Calculated properties

* orthorhombic Ti₅Zr₃N₄ in No. 44: PBEsol+DMFT calculated bandgap energy 0.0 eV
* RaInO6I in P312, on the lattice of RaAlO6I: DFT (PBEsol) min. optical phonon freq. at Γ (imag. as negative) 46.29 1/cm, ε_∞ (isotropic average) 3.526, directionally averaged long-wavelength refractive index 1.878, birefringence (n_e − n_o) -0.023
* monoclinic BiSbSe₃ in No. 11: DFT (r2SCAN) calculated bandgap energy 0.7 eV
* ScAl2N3 in Imm2: r2SCAN+rVV10 formation energy -1.7 eV per atom